At the r2SCAN+rVV10 level, CsHg5Cl11 in C2/m shows a stiffness matrix element C44 of 5.7 GPa, a stiffness matrix element C55 of 9.9 GPa, a stiffness matrix element C66 of 9.0 GPa, a stiffness matrix element C15 of 1.9 GPa, a stiffness matrix element C25 of 1.3 GPa and a stiffness matrix element C35 of -1.8 GPa.
According to r²SCAN, ScCu2 in I4/mmm, tetragonal (remark: metallic, and in good metals electrons carry most of the heat) has a κ_el at 300 K from the Wiedemann–Franz relation of 58 W m-1 K-1, a bulk-to-shear modulus ratio of 2.40, a v_l of 5.22 km s⁻¹, a transverse acoustic velocity of 2.70 km s⁻¹, a Debye-averaged speed of sound of 3.02 km s⁻¹, a Debye temp. of 366 K and a κ_min of 0.98 W m-1 K-1.
At the r²SCAN level, Ti4TaCo5 in P4/mmm, tetragonal shows a volume-normalized absorption cross section of a small nanosphere in water (400–700 nm) of 8.0 μm²/μm³ and a volume-normalized absorption cross section of a small nanosphere in water (700–1350 nm) of 6.1 μm²/μm³.
According to r2SCAN+U, Ag2MgNiF6 in Fm-3m, cubic has a Mg–F nearest-neighbor distance of 1.95 Å, a Ni–F nearest-neighbor distance of 1.98 Å and an Ag–F nearest-neighbor distance of 2.78 Å.
According to r²SCAN, Li3CuNp2Se6 in C2/m, monoclinic has an E(VB) − E(VB−1) in the spin channel of the valence-band maximum of 0.00 eV.
At the r²SCAN level, LiScP2O7 in P21 shows an energy separation between the two highest valence bands of 0.00 eV.
At the r2SCAN+U+rVV10 level, TlMnVBr6 in C2, monoclinic shows a heat of formation of -1.07 eV/atom.
At the r²SCAN level, CaGd2S2F4 in I4/mmm, tetragonal shows an avg. spin mag. moment per Gd (own + induced) of 7 Bohr magnetons.
According to r²SCAN, iridium-193 Mössbauer spectra of LaIr2Al2 in P4/nmm, tetragonal has a site-averaged isomer shift δ_IS (rel. to Ir metal) of 1.11 mm/s.
At the r²SCAN level, Ba2SrAg3 in P4/mmm, tetragonal shows a Re ε_r at 633 nm wavelength of 3.2 and an imaginary permittivity ε″ at 633 nm of 6.8.
At the r²SCAN level, C7H12O10PbS in P-1, triclinic shows a r2SCAN-calculated gap in the absence of spin-orbit effects of 3.57 eV.
According to r²SCAN, V5Fe4Ru in P4/mmm, tetragonal has a Ru magnetic moment of 0.24 Bohr magnetons.